Crystal; Space group; Case; Theory; Computed E_gap [eV]; experiment
scheelite-type strontium molybdate(VI); I41/a, no. 88; -; r2SCANh; 5.09; -
rhombohedral antimony(III) selenide; -; start: r²SCAN; GW (G0W0 from r2SCAN); 0.40; Sb2Se3 (orthorhombic, Pnma): band gap = 1.2 eV
orthorhombic Mg2CdSe3; Cmc21, no. 36; -; r2SCANh; 3.11; -
trigonal Sc2WC2; P-3m1, no. 164; -; r2SCAN; 0.00; -